(Mg, Si)-codoped w-GaN with Mg on 8.33% and Si on 8.33% of cation sites, stress-free, one quasi-random Ga40Mg4Si4N48 cell, uniform polarization reversal through the layered hexagonal structure by r2SCAN+rVV10 (remark: this method missed its lab check; real films switch at far lower fields) → intrinsic E_c from the steepest slope of the path (forward) 42.1 MV/cm, ideal coercive field from the steepest point of the switching energy profile, backward 43.0 MV/cm
F interstitial defect in amorphous Ga₂O₃, at a site where it rests at charge -1 as a fluoride ion, with F bonded to Ga at 2.01 Å, Ga at 2.02 Å, Fermi level at the conduction band minimum, against ½F2 by DD-PBE0 (remark: a learned potential made the glass; not checked against measurements; one site in one model) → E_form, charge state -1 -4.51 eV
gaseous HfF2(OH), name: difluoro(hydroxo)hafnium by binary-encounter-Bethe (BEB) theory on Hartree-Fock orbitals with an ωB97M-V threshold (remark: not checked against measurements; Hartree-Fock's electronic state may differ from DFT's) → peak total electron-impact ionisation cross-section 7.40 Å², electron ionization (EI) cross-section peak energy 99 eV
attack of aqueous F⁻ on the oxide of SiGe (modeled by the Ge(OH)₂F-OSiH₃ cluster) with rupture of the Ge–O bond, 3 further explicit waters, etchant at 1 mol/L, associative path by LC-ωPBE-D3(BJ)/SMD//B3LYP-D4 (remark: this method missed its lab check) → Gibbs free energy of activation ΔG‡ at 25 °C for the greatest climb from the reactants or any previously reached minimum 55.0 kJ mol⁻¹, log₁₀(k_TST/s⁻¹) per bond (25 °C, [etchant] = 1 M) 3.2
single tungsten adatom on Ta(110) whose surface layer is a quarter Sn by PBEsol (remark: not checked against measurements; the added element's arrangement is assumed) → minimum activation energy for surface diffusion by hopping 1.893 eV, adatom–surface atom exchange barrier, E_ex 0.925 eV
cleavage of the Si–O bond in the Zr silicate model cluster Si(OH)₃-OZr(OH)₃ by aqueous HF₂⁻, 3 further explicit waters, etchant at 1 mol/L, associative path by r2SCAN-D4/SMD//B3LYP-D4 (remark: this method missed its lab check; includes the metal's uptake of water; the metal may hold too few waters; forms with a further bridge, which can be much lower, were left out) → Gibbs free energy of the reactant complex relative to the separated reactants at 25 °C -55.7 kJ mol⁻¹, Gibbs free energy change at 25 °C from the separated reactants to transition state 1 (Si-F bond-forming step) -18.3 kJ mol⁻¹, Gibbs free energy of the first intermediate (adduct) relative to the separated reactants at 25 °C -25.5 kJ mol⁻¹, free energy of the hydrogen-transfer transition state TS2 with respect to the isolated reactants at 25 °C -8.7 kJ mol⁻¹, ΔG of the second intermediate vs. separated reactants (adduct, 25 °C) -24.4 kJ mol⁻¹, Gibbs free energy of TS3 (Si-O bond cleavage) relative to the separated reactants at 25 °C -24.0 kJ mol⁻¹
IGZO (InGaZnO₄) [P2/m, no. 10], P-for-O substitution, Ga and Zn ordered in rows, charge 0, spin 1/2, on the O site with 2 Ga and 2 Zn at a mean 2.03 Å, about Cs symmetry, nucleus: Ga with 3 O at 1.84 to 1.90 Å and 1 P at 2.21 Å, 2.21 Å from the atom with the most spin, mean of 2 alike by DD-PBE0 on HSE06 geometries (remark: this charge is never the stable one; the isotropic part lacks core polarization) → Fermi contact term for ⁶⁹Ga -69.9 MHz, dipolar hyperfine coupling T(⁶⁹Ga) (A∥ = A_iso + 2T) -1.85 MHz
(0001)-oriented wurtzite GaN between short-circuited oxygen-terminated RuO₂(101) electrodes, 8 cation planes thick, rutile RuO2 strained to fit the film, single domain, at the interface that the polarization points away from by r2SCAN+rVV10 (remark: not checked against measurements; the electrode is strained by up to 5.2%; an electrode reconstructed; an interface reacted) → areal density of Ga(film)–Ru(electrode) contacts 7.1 per nm², smallest interatomic separation between film-side Ga and electrode-side Ru 2.95 Å, mean contact distance between the film's gallium and the electrode's ruthenium atoms 3.08 Å
defect of charge +2 consisting of holes self-trapped as a peroxide in an amorphous oxide of indium, gallium and zinc in the atomic ratio 3:1:1, on atoms within a few Å of an O site at the top of the valence band, originally bonded to Zn at 1.87 Å, Ga at 1.92 Å, In at 2.03 Å by DD-PBE0 (remark: a learned potential made the glass; not checked against measurements, and a related check on crystals missed; a single hole may be bound too weakly; one site in one model) → effective correlation energy U -0.24 eV
an isolated pair of neutral Sc and Ba atoms, lowest electronic state found, head-on collision, by centre-of-mass energy by scalar-relativistic LDA (remark: not checked against measurements) → closest-approach distance at 1 eV 2.128 Å, closest-approach distance at 3 eV 1.972 Å, closest-approach distance at 10 eV 1.726 Å, closest-approach distance at 30 eV 1.458 Å, closest-approach distance at 100 eV 1.141 Å, closest-approach distance at 300 eV 0.869 Å
monoclinic HfO2 [P21/c], C on O's site next to Sr on Hf's site, charge -2, at a 3-fold site of O, C1 symmetry, local vibrational mode: the only one, an asymmetric Hf-C-Hf stretch by PBEsol at r2SCAN's lattice (remark: its lab check passed, but had no case like this) → harmonic vibrational frequency 872 cm-1
gaseous PF2Br, name: bromodifluorophosphine by ωB97X-D3(BJ) → Hirshfeld charge on P 0.34 e, Hirshfeld charge on each F atom -0.13 e, Hirshfeld charge on Br -0.09 e
the reaction Ir(C2H5)F5* + H* → IrF5* + C2H6* on Al/Ir-terminated IrAl(110) by optB88-vdW//rev-vdW-DF2 (remark: this method puts whole depositions too far uphill) → Δ_rE for separately adsorbed species -1.17 eV
germanium (Ge) [Fd3̄m, no. 227], in biaxial tension in (110), equal strains in the plane, free along its normal by r2SCAN → strain along the plane normal under 12% biaxial strain -3.3 %, strain along the plane normal under 14% biaxial strain -3.6 %, strain along the plane normal under 16% biaxial strain -4.6 %, strain along the plane normal under 18% biaxial strain -5.8 %
gallium phosphide (GaP) [F4̄3m, no. 216], H interstitial at the (111) coherent twin boundary, a rotation twin, charge +1, relative to its lowest site in the bulk on the polar fault's lower-energy side by r2SCAN (VASP) (remark: not checked against measurements; uncertain by about 0.005 eV from the potential step across the fault) → relative defect energy ΔE at a site neighbouring 1 P, 4.7 Å from the fault mid-plane on the cation-face side 0.009 eV, site energy at 5.8 Å from the fault center toward the anion face, next to 1 P 0.459 eV, site energy at 8.0 Å from the fault center toward the anion face, next to 1 P 0.009 eV, site energy at 8.8 Å from the fault center toward the anion face, next to 1 P 0.460 eV
amorphous Ga-Zn oxide (Ga:Zn = 1:2), Ga atom (neighbours O at 1.81, 1.84 and 1.99 Å; nearest metal Zn at 2.68 Å; 1.67 Å from the defect) with the most spin in its sphere at an O vacancy holding one H (charge 0; as H on metal; the missing O was bonded to 3 Ga; nearest metals Ga at 1.7 Å, Ga at 1.9 Å, Ga at 2.1 Å, Zn at 2.6 Å and Zn at 3.4 Å) by HSE06 on r2SCAN geometries (remark: a learned potential made the glass; it may ionize in a larger cell; this form is never the stable one in HSE06) → spin-up minus spin-down s-electron count in the atomic PAW sphere 0.115 electrons, α minus β p-electron population in the atom's PAW sphere 0.110 electrons, d spin density integrated over the atom's PAW sphere 0.011 electrons
Ge (Fd-3m) with P on 3.12% of the Ge sites (1.4×10²¹ cm⁻³), periodic array of neutral dopants, at the undoped r2SCAN lattice, no spin-orbit coupling, conduction band edge taken at L by TASK on r2SCAN geometries (remark: not checked against measurements) → penetration of the Fermi level into the rigid conduction band of the undoped host filled with as many electrons 0.564 eV, rigid-band density of states at the Fermi level of the undoped host at the same electron concentration 6.5e+21 per eV per cm³
tetragonal lead titanate, N-for-O substitution, on the 2c site with 2 Ti neighbours at a mean 1.97 Å by DD-RSH-CAM (remark: this method missed its lab check) → charge-state transition level (3+/2+) referenced to the VBM 0.64 eV, charge-state transition level (3+/2+) under the CBM 3.24 eV, charge-state transition level (2+/-) referenced to the VBM 1.13 eV, charge-state transition level (2+/-) under the CBM 2.75 eV
clean strained Si(001)-(2×1), ε_∥ = +3.0%, reaction PH3(g) → PH2* + H* (dissociative adsorption) at the two atoms of one dimer (bare Si and bare Si), 2.51 nm² cell by transition-state theory on HSE06-D3(BJ)//r2SCAN+rVV10 (remark: r2SCAN+rVV10 missed its lab check on barriers) → base-10 logarithm of the rate constant (s⁻¹) at 400 °C, with the adsorbed state as the initial state 7.8, base-10 logarithm of the rate constant (s⁻¹) at 600 °C, with the adsorbed state as the initial state 8.9, base-10 logarithm of the rate constant (s⁻¹) at 800 °C, with the adsorbed state as the initial state 9.6, base-10 logarithm of the rate constant (s⁻¹) at 1000 °C, with the adsorbed state as the initial state 10.1
one Pd atom on free-standing monolayer 1H-NbS2 with two S vacancies, one in each face and as close as they can be by r2SCAN+rVV10 on rev-vdW-DF2 geometries (remark: this method missed its lab check; noisy, as this method makes the sheet falsely magnetic) → E_b at the lowest-energy site, relative to the free atom (positive = bound) 4.85 eV, saddle-point energy for permeation relative to the free atom -3.41 eV, ΔE at the most stable site, relative to an adatom on the defect-free sheet -1.56 eV, energy at the through-sheet saddle point with respect to an adatom on the defect-free sheet -0.11 eV
gaseous CF3Cl, name: chlorotrifluoromethane by ωB97M-V//ωB97X-D3(BJ) → ΔE_relax (cation, neutral geometry → cation geometry) -0.69 eV
bare InP(110), surface P atom (bonded to H and 3 In; 0.4 Å below the adsorbate-free surface's top heavy atom) beside reacted HCl (split into Cl (on In) and H (on P)), coverage 0.68 per nm² by r2SCAN ΔSCF on r2SCAN+rVV10 geometries (remark: its lab check passed, but had no case like this; other products may be lower) → P 2p3/2 XPS peak position on a binding-energy scale zeroed at the adsorbate-free surface's vacuum level and calibrated with one measured line 134.22 eV, ΔE_B(P 2p3/2) relative to the substrate line 0.90 eV, initial-state contribution to the P 2p3/2 core-level shift relative to the substrate peak 0.50 eV, final-state (screening) contribution to the P 2p3/2 binding energy shift from the substrate line 0.40 eV
SiBr* dissociation to Br* and Si* on the Si-terminated (112) surface of tetragonal MoSi₂ by RPBE//rev-vdW-DF2 (remark: the surface itself rearranges) → activation energy from the adsorbed reactant 0.25 eV
free-standing α-Al₂O₃(0001) thin film (corundum, R3̄c, 4 cation layers), indexed on a 4.8 × 4.8 × 13.0 Å cell, bare by r2SCAN+rVV10 (remark: not checked against measurements) → surface energy γ (mean of both faces) 2.15 J/m^2, energy relative to the bulk α (corundum, R-3c) phase 655.2 meV per cation, size of the vacuum-level shift from one face to the other 0.00 eV
the gas-phase dissociative electron attachment e⁻ + B(NMe3) → B⁻ + NMe3 by CCSD(T)//ωB97X-D3(BJ) (remark: not checked against measurements) → 0 K thermochemical limit for the reaction 0.66 eV
gas-phase dissociative ionization e⁻ + AlMe2(SMe) → AlMe(SMe)⁺ + CH3 + 2 e⁻ by CCSD(T)//ωB97X-D3(BJ) (remark: not checked against measurements) → 0 K thermochemical limit for the reaction 10.02 eV
cobalt–gold neutral-atom pair in isolation, lowest electronic state found, relative to the separate atoms by scalar-relativistic MP2 (remark: not checked against measurements; less sure, as one determinant describes the pair poorly) → interatomic potential at 1.5 Å 15.88 eV, interatomic potential at 1.6 Å 9.103 eV, interatomic potential at 1.8 Å 1.906 eV, interatomic potential at 2 Å -1.157 eV
reaction P2* → 2 P* on Al-terminated γ-TiAl(110) by rev-vdW-DF2 (remark: this method missed its lab check) → activation energy from the adsorbed reactant 0.50 eV
an isolated pair of neutral Cd and Xe atoms, lowest electronic state found, spin-unrestricted by scalar-relativistic r2SCAN → net number of unpaired electrons at 1.5 Å 0.00, net number of unpaired electrons at 1.6 Å 0.00, net number of unpaired electrons at 1.8 Å 0.00, net number of unpaired electrons at 2 Å 0.00, net number of unpaired electrons at 2.2 Å 0.00, net number of unpaired electrons at 2.4 Å 0.00
germanium-doped wurtzite Al₀.₇₅Sc₀.₂₅N (12.5% of the cation sites) with 4.17% compensating cation vacancies, stress-free, one quasi-random Al28Sc12Ge6N48 cell by r2SCAN+rVV10 → CN_eff(Al) 3.9, average bond length of Al 1.893 Å, CN_eff(Ge) 3.9, average bond length of Ge 1.875 Å, CN_eff(Sc) 4.1, average bond length of Sc 2.088 Å
cadmium telluride (CdTe) [F4̄3m, no. 216], Sb solute atom at an Te lattice site, coherent TB on (111),, a rotation twin, charge -1 by r2SCAN (remark: not checked against measurements) → dopant segregation energy at the site closest to the fault plane, taken from the side of the polar fault with the lower dopant energy, negative values meaning segregation is favored 0.014 eV, minimum segregation energy over sites near the planar fault, for the side of the polar fault on which the defect has the lower energy, negative if bound to the fault 0.008 eV
Cl-adsorbed Ag(100) (θ = 18.1 Cl/nm², initially adsorbate-free surface), reaction Cl(g) → Cl(surface), 1.33 nm² cell by r2SCAN+rVV10 (remark: this method missed its lab check; a rebuilt layer, which a real surface needn't reach) → integral reaction energy at this coverage, averaged from zero coverage -2.82 eV